According to HSE06 on r2SCAN geometries, an O atom (bonded to 2 Ga and 1 Zn; 3.45 Å from the defect) at interstitial H (charge -1; as H on metal; nearest metals In at 1.7 Å, Ga at 2.8 Å, Ga at 3.5 Å and Zn at 3.7 Å) in low-density amorphous InGaZnO4 (4.75 g/cm³) (remark: such values missed their lab check; a learned potential made the glass; usually not the lowest form at this charge) has a ¹⁷O C_Q of 5.03 MHz.